First-principles data

compound, space group, system, functional, result, measured
HfZr2N3, I4/mmm, "(110) surface, 9.2 Å film", PBE, surface energy 1.45 J/m², -
WMoS₂Se₂, Pm, "As_Se (site 1 of 4), 1/8 substitution", PBE+D3(BJ), lattice constant a 5.580 Å; lattice constant b 3.223 Å; lattice constant c 12.35 Å; mean distance from the doped site to its 3 nearest neighbours 2.521 Å; change in volume per atom -1.348 %, -
MnCoB2, Pmn21, -, SevenNet-0 (machine-learned potential), bulk modulus 249 GPa, -
In₃Ga₄P₇, P1, "Sn_In (site 2 of 3), 1/6 substitution", PBEsol, lattice constant a 3.987 Å; lattice constant b 6.928 Å; lattice constant c 11.95 Å; mean distance from the doped site to its 4 nearest neighbours 2.553 Å; change in volume per atom 0.937 %, -
wurtzite SiC(10-10) slab, -, 13.3 Å film with H-terminated surfaces, PBEsol, distance between the film's outermost nuclei other than H 11.50 Å; shortest distance between two atoms other than H 1.873 Å, -
θ-Al₂Cu(101) slab, -, 7.6 Å thick, PBE+D4, density of states within about 0.2 eV of the Fermi level 0.369 states/eV per atom, -
Mg₂GeO₄, I-42d, -, PBE0+D3(BJ)-ATM, computed band gap 5.87 eV, "Mg2GeO4 (spinel, Fd-3m): optical gap = 5.1 eV (film, spectroscopic ellipsometry)"
Ta2TiC3, Immm, "(001) surface, 4.7 Å film", PBEsol, density of states within about 0.2 eV of the Fermi level 0.691 states/eV per atom, -
Co₃PtSi₄, R3, "Zn_Co, 1/12 substitution", PBEsol, substitution energy 2.65 eV, -
Sc₄InN₅, Immm, -, PBEsol, formation energy -1.64 eV per atom, -
Pb2GeSn, R3m, "Sb substituting for Ge, 25% Sb", r2SCAN, density of states within about 0.4 eV of the Fermi level 0.229 states/eV per atom, -
CaPbMo2O8, I-4, "Cl substituting for O (site 1 of 2), 12.5% Cl", HSE06@PBE, computed widest gap near the Fermi level 1.944 eV; computed gap between filled and empty levels 1.799 eV; net spin moment of the cell 1 μB; largest spin moment on one atom 0.720 μB, -